Crystal, System, Functional, Mean length of the Be atom's bonds to the host (as an adatom) [Å], Mean length of the Be atom's bonds to the host (in the top layer) [Å]
bare AlAs(110), "reaction Be (adatom) + Al (top layer) → Be (top layer) + Al (adatom) (incorporation of an adatom), periodic cell with a 1.36 nm² cross section", r2SCAN+rVV10, 2.29, 2.20